Computed values

AM05+SOC run on BaIrF6 (space group R-3m), -1.5% biaxial strain in the (11-20) plane finished: max. atomic spin moment ms = 0.274 μB, largest magnitude of the atomic orbital moment μL = 0.439 μB
HISS run on LiLu2RuO6 (space group P21/c), -0.8% uniaxial strain along [010] finished: max. atomic spin moment ms = 1.926 μB, ΔE vs. the undeformed cell = 0.391 meV per atom, stress along the uniaxial loading direction (positive for tension) = -1.420 GPa
PBEsol+U run on Cu2MnTe4Zr (space group Fmm2, #42) finished: max. atomic spin moment ms = 4.460 μB
optB88-vdW+U run on ilmenite-type MnNiO3, under biaxial strain of -3% in the (0001) plane finished: max. atomic spin moment ms = 2.861 μB [measured: unstrained MnNiO3 (R-3): ordered moment 2.2 μB (for Mn, neutron diffraction)]
r²SCAN run on MnTe2Zn (space group P-4m2, #115) finished: max. atomic spin moment ms = 4.075 μB
DFT-LDA run on Br6Pb2V (space group C2/m, #12) finished: max. atomic spin moment ms = 2.522 μB
r2SCAN+rVV10 run on CrF6Ni (space group R-3, #148), in the NiMoF6 lattice finished: max. atomic spin moment ms = 1.824 μB
HLE17 run on HgMn3S3Te (space group Pmm2, #25), in the Mg3HgS3Te lattice finished: max. atomic spin moment ms = 4.568 μB